First-principles data

the gas-phase dissociative electron attachment e⁻ + RhBr(CO)2 → Rh(CO)2 + Br⁻ was studied in ωB97M-V//ωB97X-D3(BJ) (remark: not checked against measurements), where its 0 K thermochemical threshold energy equals -0.14 eV.